DFT results

Calculations on the (110) face of CoNiB2 (cobalt nickel boride) (Amm2, No. 38) with r²SCAN yield a work function of 5.31 eV. Calculations on the (0001) surface of Mo7N13 (P-3m1) with r2SCAN+rVV10 yield a work function of 7.12 eV. Calculations on the (10-1) face of Ti6CN5 (C2/m, No. 12) with r²SCAN yield a work function of 2.94 eV. With r²SCAN, we obtain for the (010) face of TaMoGaB3 (tantalum molybdenum gallium boride) (Cmcm, No. 63) a work function of 4.11 eV. With PBEsol, we obtain for the (11-20) face of Li-Cu-Al compound LiCuAl (P3m1, No. 156) a work function of 3.86 eV. With r²SCAN, we obtain for the (10-11) face of Y-Pd compound Y3Pd2 (R-3, No. 148) a work function of 3.19 eV. With r2SCAN+rVV10, we obtain for the (101) face of Ru2GaP (ruthenium gallium phosphide) (P2_1, No. 4) a work function of 5.06 eV. With r²SCAN, we obtain for the (001) surface of Hf2Ta6C6N3 (C2/m) a work function of 3.89 eV. With r²SCAN, we obtain for the (311) face of Y2FeIr5B2 (yttrium iron iridium boride) (P4/mbm, No. 127) a work function of 3.91 eV. With r²SCAN, we obtain for the (101) face of C49-TiSi2 a work function of 4.24 eV. Experimentally, TiSi2 (Fddd) has a work function of 3.95 eV. With r²SCAN, we obtain for the (01-11) face of Ti-Os compound Ti2Os (P-3m1, No. 164) a work function of 4.50 eV. Calculations on the (211) surface of Ba3NTe (Pm-3m) with r²SCAN yield a work function of 2.33 eV. Calculations on the (110) face of Ru2ZrGe (ruthenium zirconium germanide) (Fm-3m, No. 225) with r2SCAN+rVV10 yield a work function of 4.13 eV. Calculations on the (114) face of W-Ni-Rh-Ir compound W4Ni2Rh3Ir7 (P-4m2, No. 115) (nonmagnetic calculation) with r²SCAN yield a work function of 5.23 eV. Calculations on the (110) face of Hf-Ta-Ni compound HfTa3Ni2 (Fmm2, No. 42) (nonmagnetic calculation) with r²SCAN yield a work function of 4.14 eV. Calculations on the (100) face of Pt-Zn compound Pt2Zn (Pmma, No. 51) with PBEsol yield a work function of 5.04 eV. With r²SCAN, we obtain for the (140) face of Ho2ScOsB8 (holmium scandium osmium boride) (Pmc2_1, No. 26) a work function of 3.89 eV. With r²SCAN, we obtain for the (0001) face of Fe-Ir compound Fe2Ir3 (R-3m, No. 166) a work function of 5.32 eV. With r2SCAN+rVV10, we obtain for the (01-15) face of CdSn2As2 (cadmium tin arsenide) (R-3m, No. 166) a work function of 4.24 eV. With PBEsol, we obtain for the (010) face of Cs2Rh2PtGe3 (cesium rhodium platinum germanide) (Cmcm, No. 63) a work function of 1.40 eV. With r²SCAN, we obtain for the (130) face of GaZr6N4 (gallium zirconium nitride) (Cmcm, No. 63) a work function of 3.21 eV. With r²SCAN, we obtain for the (210) face of Ta-Nb compound TaNb (P4_2/mmc, No. 131) a work function of 3.93 eV. Calculations on the (100) face of Sc-Ag compound ScAg3 (I4/mmm, No. 139) with r²SCAN yield a work function of 3.87 eV. With r²SCAN, we obtain for the (001) face of Ti-Ta compound TiTa2 (P4_2/mnm, No. 136) a work function of 3.78 eV.